First-principles data

Ru4Co2CuNiAl4 (space group C2/m) was studied in LAK (remark: doubtful: it includes the strain energy of another functional's geometry), where its enthalpy of mixing ΔH_mix from the Cmmm end members Ru₂CoCuAl₂ and Ru₂CoNiAl₂ equals 5.773 meV atom⁻¹.